{"compound": "periclase (MgO)", "system": "Na_Mg–B_Mg center, spin-1/2 center with charge +1 and roughly C1 symmetry", "method": "HSE06", "total spin-up minus spin-down population of the B atoms [electrons]": 0.00, "total spin-up minus spin-down population of the Mg atoms [electrons]": -0.01, "total spin-up minus spin-down population of the Na atoms [electrons]": 0.00, "total spin-up minus spin-down population of the O atoms [electrons]": 1.01}
{"compound": "diffusion of the pair of substitutional S and a vacancy on Ni sites along the Σ7 (321)[-111] symmetric tilt grain boundary in CsCl-type NiAl", "method": "RPBE", "remark": "not checked against measurements", "segregation energy referenced to the identical defect in bulk NiAl (negative values favor segregation) [eV]": -1.38}
{"compound": "bare Co(0001)", "system": "C atom (bonded to 3 H and Ga; one of 2 alike) of intact adsorbed GaMe3, coverage 1.19 per nm²", "method": "r2SCAN ΔSCF on r2SCAN+rVV10 geometries", "remark": "its lab check passed, but had no case like this; at best metastable, as a reacted form is lower", "binding energy of the C 1s photoemission line (zero at the Fermi level, calibrated using one measured line) [eV]": 282.85}
{"compound": "wurtzite ZnO", "space_group": "#186", "system": "N_O center, q = +1, S = 2/2, without phonon–carrier scattering, orientational average", "method": "PBEsol (partly with r2SCAN force constants) + T-matrix and Boltzmann transport", "remark": "the same calculation in r2SCAN missed its lab check on dopants that give free carriers; the defect's scattering is probably a little low; leaves out scattering by the defect's spin or reorientation; from a small supercell, whose images affect the defect strongly; sensitive to a small gap between the defect's levels", "defect concentration nd that lowers κL by 10% at 300 K [cm⁻³]": 2.8e+19, "defect concentration nd that lowers κL by 50% at 300 K [cm⁻³]": 4e+20}
{"compound": "amorphous Ga-Zn mixed oxide with a molar Ga-to-Zn ratio of 1:1", "system": "O atom (bonded to 1 Ga and 2 Zn; 3.16 Å from the defect) at an O vacancy holding one H (charge +1; as H on metal; the missing O was bonded to 1 Ga and 3 Zn; nearest metals Zn at 2.0 Å, Zn at 2.0 Å, Ga at 2.1 Å, Zn at 2.1 Å and Ga at 3.2 Å)", "method": "r²SCAN", "remark": "such values missed their lab check; a learned potential made the glass; the sign means little, as η is near 1", "C_Q(¹⁷O) [MHz]": 4.65, "asymmetry ηQ of the quadrupole coupling tensor": 0.93}
{"compound": "amorphous Ga-Zn mixed oxide with a molar Ga-to-Zn ratio of 2:1", "system": "O atom (bonded to 2 Ga and 2 Zn; 3.40 Å from the defect) at an O vacancy with one H 2.3 Å away (charge -1; as H on metal; the missing O was bonded to 2 Ga and 1 Zn; the metals nearest to the vacant site are Zn at 1.2 Å, Ga at 1.7 Å, Ga at 2.5 Å, Ga at 3.0 Å and Ga at 3.1 Å)", "method": "r²SCAN", "remark": "such values missed their lab check; a learned potential made the glass; metals trap two of the electrons", "C_Q(¹⁷O) [MHz]": -2.93, "asymmetry ηQ of the quadrupole coupling tensor": 0.25}
{"compound": "β-Ga2O3", "space_group": "#12", "system": "H_i–Ca_Ga center, charge +1, spin 1/2, on the Ga site with 6 O at a mean 2.00 Å, about C1 symmetry, nucleus: O with 2 Ga at 1.90 to 2.07 Å and 1 Ca at 2.31 Å, with the most spin", "method": "r2SCAN on HSE06 geometries", "remark": "in a test radical the isotropic part was over 25% off the all-electron value", "isotropic part of the ¹⁷O hyperfine tensor [MHz]": -91.3, "anisotropic part b of the ¹⁷O hyperfine interaction (A∥ = a_iso + 2b) [MHz]": -107}
{"compound": "the aqueous cleavage of the Si-N bond of Si(NH2)2(OH)-NHSiH3 (a cluster model of silicon nitride) by HF with acetic acid", "system": "3 further explicit waters, etchant at 1 mol/L, its parts already together, an alternative to the lowest path found, associative path", "method": "ωB97M-V/SMD//B3LYP-D4", "remark": "this method missed its lab check; ωB97M-V's Si-N barriers are far below those from measured etch rates", "Δ‡G at 25 °C (greatest increase from the reactants or any preceding local minimum) [kJ mol⁻¹]": 54.0}
{"compound": "Si3H8(ads) → SiH3SiH2SiH2(ads) + H(ads) on Si-terminated Mo3Si(110), N(CH3)2-precovered at 3.7 nm⁻²", "system": "A = 1.35 nm²", "method": "harmonic transition-state theory on r2SCAN+rVV10//rev-vdW-DF2", "remark": "the same calculation in rev-vdW-DF2 missed its lab check on clean surfaces' barriers; the layer rearranges into a higher form than its reference, and a lower one may exist; an adsorbate has partly split; the search may have missed a lower arrangement of the layer", "log10 of the forward rate constant in s⁻¹ at 200 °C": 10.4, "log10 of the forward rate constant in s⁻¹ at 300 °C": 10.8, "log10 of the forward rate constant in s⁻¹ at 400 °C": 11.1}
{"compound": "reaction Rh(C2H4)2(acac)* → Rh(CH3C(O)CHC(CH2)O)(C2H4)2* + H* on Rh(111) precovered with 7.6 CO per nm²", "system": "1.57 nm² cell, acac: acetylacetonate", "method": "RPBE//rev-vdW-DF2", "remark": "any barrier to entering the layer is left out", "ETS − E(gas-phase reactant) [eV]": 3.25}
{"compound": "unmodified ruthenium (0001)", "system": "ordered monolayer of the alkyne C12H5F17 (R-C≡CH → RCC* + ½ H2, R = 1H,1H,2H,2H-perfluorodecyl), coverage 3.17 molecules nm⁻², 2 per surface cell", "method": "rev-vdW-DF2", "remark": "not checked against measurements", "energy of reaction per attached molecule starting from the unfunctionalised substrate and the gas (negative if downhill) [eV]": -3.26, "grafting energy per unit area from the vapour onto the ungrafted surface (negative = favourable) [eV/nm²]": -10.4, "Φ_bare [eV]": 5.35}
{"compound": "Ge(100)-(2×1), with one OH and one H on each dimer, and every OH on the same side of the row", "system": "C atom (in C8H24N4Ta; bonded to 3 H and N; one of 8 alike) of the adsorbed product of the step O-H* + Ta(NMe2)5 → O-Ta(NMe2)4* + HNMe2, coverage 0.78 per nm²", "method": "HSE06 ΔSCF on r2SCAN+rVV10 geometries", "remark": "its lab check passed, but had no case like this; the product may have lower forms", "C 1s core ionization energy (relative to the vacuum level of the surface with no adsorbate, calibrated using one experimental peak) [eV]": 290.23}